{"formula": "(11-20)-oriented trigonal Ga2MgN2 surface", "sg": "#156", "xc": "r²SCAN", "surface energy [J/m2]": 1.38}
{"formula": "(1 1 1)-oriented cubic Nb13Ge3 surface", "sg": "#202", "xc": "r²SCAN", "surface energy [J/m2]": 2.25}
{"formula": "(1 0 0)-oriented cubic Sr6CBi2 surface", "sg": "#225", "xc": "r²SCAN", "surface energy [J/m2]": 0.53}
{"formula": "(1 2 0)-oriented orthorhombic Bi3BaO4SeI surface", "sg": "#31", "xc": "r²SCAN", "remark": "perhaps lowered by a distortion", "surface energy [J/m2]": 0.35}
{"formula": "(0 1 1)-oriented triclinic LiGeTe2 surface", "sg": "#2", "xc": "r²SCAN", "surface energy [J/m2]": 0.15}
{"formula": "(0 1 1)-oriented triclinic NaKSb2Se4 surface", "sg": "#1", "xc": "r2SCAN+rVV10", "surface energy [J/m2]": 0.24}
{"formula": "(0 1 0)-oriented orthorhombic Nb2ZrC3 surface", "sg": "#71", "xc": "r²SCAN", "surface energy [J/m2]": 1.60}
{"formula": "(1 3 0)-oriented orthorhombic Pt6Cu3SiB3S14 surface", "sg": "#17", "xc": "PBEsol", "surface energy [J/m2]": 0.90}
{"formula": "FeAsSe", "sg": "P21/c", "case": "(001) surface, no spin", "xc": "r2SCAN+rVV10", "surface energy [J/m2]": 1.28}
{"formula": "(0 1 0)-oriented orthorhombic YGe3 surface", "sg": "#63", "xc": "r2SCAN+rVV10", "surface energy [J/m2]": 1.19}
{"formula": "(3 1 0)-oriented monoclinic Ta4O surface", "sg": "#12", "xc": "PBEsol", "surface energy [J/m2]": 2.22}
{"formula": "(0 1 0)-oriented orthorhombic Ir2Mo surface", "sg": "#59", "xc": "r²SCAN", "surface energy [J/m2]": 3.20}
{"formula": "(1 0 0)-oriented orthorhombic SnPtRuZrHfTe surface", "sg": "#25", "xc": "r²SCAN", "remark": "may be polar", "surface energy [J/m2]": 1.61}
{"formula": "(11-20)-oriented hexagonal Sr3BO3P surface", "sg": "#194", "xc": "r²SCAN", "surface energy [J/m2]": 0.85}
{"formula": "(2 1 0)-oriented cubic Al4CuBSe8 surface", "sg": "#216", "xc": "r²SCAN", "remark": "perhaps lowered by a distortion", "surface energy [J/m2]": 0.29}
{"formula": "(1 0 0)-oriented tetragonal In2Cu2Pd5 surface", "sg": "#136", "xc": "r²SCAN", "surface energy [J/m2]": 1.50}
{"formula": "(1 1 -1)-oriented monoclinic Ti2Bi2O7 surface", "sg": "#9", "xc": "r²SCAN", "surface energy [J/m2]": 0.81}
{"formula": "(1 1 1)-oriented cubic Ga4Mg7Ba2Cs2F24 surface", "sg": "#227", "xc": "r²SCAN", "remark": "may be polar", "surface energy [J/m2]": 0.49}
{"formula": "BaPo", "sg": "P63/mmc", "case": "(10-11) surface", "xc": "r2SCAN+rVV10", "surface energy [J/m2]": 0.56}
{"formula": "(0 1 1)-oriented monoclinic ZnAg2SiS4 surface", "sg": "#7", "xc": "r²SCAN", "surface energy [J/m2]": 0.33}
{"formula": "(1 1 1)-oriented tetragonal SnBiSe2 surface", "sg": "#123", "xc": "r2SCAN+rVV10", "remark": "perhaps lowered by a distortion", "surface energy [J/m2]": 0.21}
{"formula": "ScCrTeO6", "sg": "P-31c", "case": "(10-13) surface", "xc": "r2SCAN+U", "remark": "may be polar", "surface energy [J/m2]": 1.27}
{"formula": "(20-21)-oriented hexagonal Os3Tc2C surface", "sg": "#194", "xc": "r²SCAN", "surface energy [J/m2]": 2.74}
{"formula": "Nd2BiO2", "sg": "P-3m1", "case": "(01-11) surface", "xc": "r2SCAN+rVV10", "surface energy [J/m2]": 0.77}